DFT results

crystal & system & method & remark & result \\
\hline
α-cristobalite SiO$_{2}$(101) at a single-silanol coverage of 4.9 groups/nm² & etch step (*O)3SiBr + HCl(g) → (*O)2SiBrCl + *OH (HCl breaking the Si-O back bond), 1.63 nm² surface cell & r²SCAN+rVV10 & not checked against measurements & ΔE$_{ads}$ prior to reaction (< 0 when bound) -0.34 eV; reaction energy ΔE$_{r}$ (product relative to isolated reactants) 0.91 eV; E(product) − E(separated reactants) at the best site found 0.08 eV \\
F-terminated Si(100)-(2×1), one F per dimer atom & etch step (*Si)2(*SiF)Si• + ClF3(g) → (*Si)2(*SiF)SiF + ClF2(g) (the dangling bond taking F from ClF3), 1.18 nm² surface cell & rev-vdW-DF2//r²SCAN+rVV10 & not checked against measurements & ΔE$_{ads}$ before reaction (negative if bound) -0.42 eV \\
clean Si(001)-2×1 with its top two layers of Ge & reaction SiHCl3(g) → SiHCl2* + Cl* (dissociative adsorption; the two halves go to the two atoms of one dimer) at whichever two nearby dimer atoms give the lowest path (bare Ge and bare Ge), 2.36 nm² surface cell & rev-vdW-DF2//r²SCAN+rVV10 & not checked against measurements & adsorption energy of the reactant before it reacts (negative values mean binding) -0.37 eV; ΔE$_{rxn}$ from the separated reactants to the product -1.37 eV \\